DFT results

Q: What does r²SCAN give for Nb4Sr3O12 (Im-3)?
A: The ρ_calc is 5.37 g/cc, the decomposition energy (negative if stable) is 2 meV per atom, the cohesive energy per atom is 6.56 eV atom⁻¹ and the N(E_F) is 0.20 per eV per atom.

Task: estimate the r2SCAN+rVV10 result for MgCu2SiSe3S (Cm).
Answer: ρ_calc 4.48 g/cc, decomposition energy (negative if stable) 26 meV per atom and cohesive energy per atom 3.94 eV atom⁻¹

Task: estimate the GGA-PBEsol result for Ti4CN (Imma).
Answer: ρ_calc 4.80 g/cc, decomposition energy (negative if stable) 34 meV per atom and N(E_F) 0.84 per eV per atom

Task: estimate the r²SCAN result for TiScGe (I4/mmm).
Answer: ρ_calc 4.90 g/cc, decomposition energy (negative if stable) 17 meV per atom, cohesive energy per atom 4.98 eV atom⁻¹ and N(E_F) 0.52 per eV per atom